Computed values

| Compound | System | Method | Remark | Isotropic ¹H hyperfine coupling [MHz] | Principal ¹H hyperfine value (smallest in size) [MHz] | Principal ¹H hyperfine value (middle in size) [MHz] | Principal ¹H hyperfine value (largest in size) [MHz] |
|---|---|---|---|---|---|---|---|
| amorphous mixed oxide of indium, gallium and zinc in the atomic proportions 2:3:1 | H atom (neighbours Ga at 1.53 Å (which has 3 O); nearest O at 2.33 and 2.36 Å) at an O vacancy holding one H (charge 0; as H on metal; the missing O was bonded to 2 In and 2 Ga; nearest metals Ga at 2.0 Å, In at 2.1 Å, Ga at 2.2 Å, In at 2.2 Å and Zn at 3.4 Å) | r2SCAN | not checked against measurements; a learned potential made the glass; it may ionize in a larger cell; this form is never the stable one in HSE06 | 65.6 | 62.8 | 64.7 | 69.4 |
| amorphous gallium zinc oxide with an atomic Ga:Zn ratio of 5:1 | H atom (neighbours Ga at 1.65 Å (which has 4 O), Ga at 1.95 Å (3 O); nearest O at 2.55 and 2.58 Å) at an O vacancy holding one H (charge 0; as H on metal; the missing O was bonded to 3 Ga; nearest metals Ga at 1.8 Å, Ga at 1.9 Å, Ga at 2.5 Å, Ga at 3.0 Å and Zn at 3.0 Å) | LAK on r2SCAN geometries | not checked against measurements; a learned potential made the glass; this form is never the stable one in HSE06 | 54.3 | 45.9 | 47.6 | 69.3 |
| amorphous In-Ga-Zn oxide (In:Ga:Zn = 1:3:6) | H atom (neighbours Zn at 1.73 Å (which has 4 O), In at 2.03 Å (5 O); nearest O at 2.66 and 2.68 Å) at an O vacancy holding one H (charge 0; as H on metal; the missing O was bonded to 3 In and 1 Zn; nearest metals Zn at 2.3 Å, In at 2.3 Å, In at 2.3 Å, In at 2.6 Å and In at 3.0 Å) | r2SCAN | not checked against measurements; a learned potential made the glass; it may ionize in a larger cell; this form is never the stable one in HSE06 | 68.9 | 65.9 | 66.7 | 74.0 |
| amorphous Ga-Zn oxide (Ga:Zn = 1:5) | H atom (neighbours Ga at 1.64 Å (which has 3 O), Ga at 1.73 Å (3 O); nearest O at 2.31 and 2.55 Å) at an O vacancy holding one H (charge 0; as H on metal; the missing O was bonded to 2 Ga and 1 Zn; nearest metals Ga at 1.9 Å, Ga at 2.1 Å, Zn at 2.5 Å, Zn at 2.8 Å and Zn at 2.8 Å) | r2SCAN | not checked against measurements; a learned potential made the glass; it may ionize in a larger cell; this form is never the stable one in HSE06 | 6.8 | 5.7 | 5.9 | 8.7 |